First-principles data

quartz (silica) in P3221, No. 154, phosphorus–vacancy complex (PSi–VO), lowest-energy structure taken separately for each charge by HSE06 hybrid DFT (remark: the supercell may bias an open shell's anisotropy; it may have changed its form; not checked against measurements) -> change in defect formation energy at +2% biaxial strain in the (001) plane for charge state 0 -62 meV
ordered Hf0.5Zr0.5O2 in Pc, No. 7, carbon substitutional on oxygen (CO), alloy with ordered site occupancies, energetically preferred defect structure taken separately for each charge by HSE06 hybrid DFT (remark: a charge isn't stable at this strain; not checked against measurements) -> formation enthalpy change of the defect in charge state +2 with +2% equibiaxial strain in the (001) plane, Fermi energy at the valence-band edge -146 meV
4H-silicon carbide, interstitial platinum atom (Pt_i), lowest-energy structure taken separately for each charge by HSE06 hybrid DFT (remark: it may have changed its form; not checked against measurements) -> change in defect formation energy at +2% biaxial strain in the (001) plane for charge state 0 -1340 meV